DFT results

r2SCAN run on trigonal Sn2YLu3C2 [P3m1] finished: magnetization M = 0.00 μB/atom
a calculation of effective masses (r2SCAN on HSE06's structure, without spin-orbit coupling) run on orthorhombic TiLiKO3 [Cmcm] finished: mean hole effective mass mh* = 2.33 m₀, conduction-band density of states effective mass = 2.95 m₀, m*e along the lightest axis = 1.19 m₀, heaviest principal electron mass = 17.95 m₀, splitting between the lowest and next conduction bands at the conduction band minimum = 0.94 eV, hole density-of-states effective mass = 7.83 m₀
rev-vdW-DF2 run on cubic AsBrCl4 [P-43m] finished: heat of formation = -0.50 eV per atom
r2SCAN run on tetragonal Rh2FeNb [P4/mmm] finished: atomic volume = 14.5 Å³/atom
an optimally tuned hybrid (PBE-based, with a spin-orbit correction) run on monoclinic MoK2Se4 [P21/m] finished: calculated difference between the minimum direct gap and the fundamental gap with the optimally tuned hybrid functional = 0.10 eV
r2SCAN run on tetragonal RhSrH2 [P4/mmm] finished: atomic volume = 13.1 Å³/atom
r2SCAN run on HfS2 [I4/m] finished: theoretical density = 5.10 g cm⁻³, energy of cohesion = 5.85 eV per atom; vs observed: HfS2 (hexagonal, P-3m1): density 6 g/cm³
r2SCAN run on cubic AgAcH3 [Pm-3m] finished: atomic volume = 13.2 Å³/atom
HSE06 run on Li3BN2 [P42/mnm] finished: calculated E_gap = 4.69 eV
PBEsol run on Zr2PPo [R-3m] finished: theoretical density = 7.95 g cm⁻³, N(EF) = 0.50 per eV per atom
HSE06 run on hexagonal NbLuN2 [P63/mmc] finished: calculated minimum direct energy gap = 0.73 eV
a learned potential, harmonic, on a structure that the potential relaxed and DFT didn't run on orthorhombic copper ditelluride [Pnnm] finished: lowest Γ-point optical phonon frequency from a machine-learned potential (negative if imaginary) = 43 1/cm, highest Γ-point phonon frequency without LO-TO splitting (machine-learning potential) = 182 1/cm, minimum phonon frequency over cell-doubling q-points with a machine-learned interatomic potential (negative values denote imaginary frequencies) = 27 1/cm, imaginary soft-mode frequency from an ML potential (most negative value, 0 if none) = 0 1/cm, maximum phonon frequency (machine-learning potential) = 182 1/cm, average phonon frequency from a machine-learning interatomic potential = 101 1/cm
DD-r2SCANH with spin-orbit coupling run on TlF [P4/nmm] finished: calculated E_gap = 4.28 eV
Boltzmann equation in PET-MAD, on a structure that the potential relaxed and DFT didn't run on rhombohedral HgK4As2 [R-3m], temperature: 300 finished: isotropic average of the lattice thermal conductivity κl at 300 K from MLP-based BTE calculations = 0.94 W/(m K), lattice thermal conductivity along the most conductive direction at 300 K from the Boltzmann transport equation with a machine-learned potential = 0.97 W/(m K), MLIP-BTE phonon thermal conductivity at 300 K, minimised over all directions = 0.92 W/(m K), κph anisotropy ratio (max/min, 300 K, MLFF + BTE) = 1.05, Tr(κL)/3 of the isotope-pure crystal at 300 K from the phonon Boltzmann equation with an ML interatomic potential = 0.94 W/(m K), average phonon linewidth-to-frequency ratio at 300 K from the Boltzmann transport equation with a machine-learned interatomic potential = 4.5 %
r2SCAN with independent particles and G0W0's gap, where absorption reaches 1 per μm run on rutile titanium(IV) oxide finished: photon energy at which the absorption coefficient reaches 1 μm⁻¹ = 3.88 eV
HSE06 run on K4ZnBi2 [R-3m] finished: calculated minimum direct energy gap = 1.02 eV
r2SCAN+rVV10 run on orthorhombic CdSr2SbP [Cmc21] finished: heat of formation = -1.06 eV per atom
rev-vdW-DF2 run on triclinic H3F4NO2 [P1] finished: theoretical density = 1.64 g cm⁻³, energy above the lowest-energy combination of other phases = 10 meV per atom
r2SCAN run on trigonal Ga2Tl2Sb2O7 [P-3m1] finished: electron effective mass = 0.61 m₀
r2SCAN run on rhombohedral Be3Cu2Zr [R3m] finished: theoretical density = 5.79 g cm⁻³, energy above the lowest-energy combination of other phases = 189 meV per atom, energy of cohesion = 4.21 eV per atom, N(EF) = 0.50 per eV per atom
r2SCAN run on cubic Nb6Zr2C7 [P4332] finished: calculated E_gap = 0.00 eV
PBEsol run on trigonal ScCuSe2 [P3m1] finished: heat of formation = -1.11 eV per atom
r2SCAN run on cubic TlLi2Sb [Fm-3m] finished: theoretical density = 6.45 g cm⁻³, energy above the lowest-energy combination of other phases = 38 meV per atom, energy of cohesion = 2.42 eV per atom
r2SCAN+rVV10 run on BaAuGe [P63/mmc] finished: transport spin polarization (negative if minority spins dominate) = -6 %, rms electron velocity at the Fermi level = 5.14 10⁵ m/s, lowest plasma frequency ωp along any direction = 1.68 eV, electron mean free path–resistivity product λρ_0 = 16.0 10⁻¹⁶ Ω m², minimum ρλ over the transport axes = 11.7 10⁻¹⁶ Ω m², ρ0λ along the worst transport axis = 58.6 10⁻¹⁶ Ω m²
HSE06 with spin-orbit coupling run on hexagonal gold monocyanide [P6mm] finished: proportion of conduction band edge spin polarization along one axis, HSE06 hybrid functional = 100 %, CBM spin splitting (HSE06) = 26 meV, HSE06+SOC band gap = 1.60 eV, HSE06 spin-splitting energy ΔE at the VBM = 0.000 meV, Rashba parameter at the conduction band minimum (HSE06) = 0.89 eV Å, HSE06-calculated overall uniaxial share of spin polarisation at the conduction band edge = 50 %
r2SCAN+rVV10, averaged at 300 K run on scheelite zirconium orthogermanate finished: mean hole effective mass mh* = 3.29 m₀
r2SCAN run on monoclinic Na2Sr2Ti4VSi2O20P [C2] finished: maximum thickness-shear electromechanical coupling coefficient k² = 18.5 %, highest e31,f of a substrate-clamped film = 2.76 C/m2, maximum energy harvesting figure of merit e31,f²/ε = 15.1 GPa
r2SCAN+rVV10 run on monoclinic Mg2CuI2Br3 [P21/m] finished: atomic volume = 28.7 Å³/atom
PBEsol run on rhombohedral BeLi2Si [R-3m] finished: atomic volume = 13.5 Å³/atom
r2SCAN+rVV10 run on monoclinic Be2Rb2O3 [P21/c] finished: calculated E_gap = 3.77 eV
r2SCAN+rVV10 run on monoclinic CsTe2 [C2] finished: magnetization M = 0.00 μB/atom
r2SCAN+rVV10 run on orthorhombic NaBI4 [Cmcm] finished: theoretical density = 4.15 g cm⁻³, energy of cohesion = 2.67 eV per atom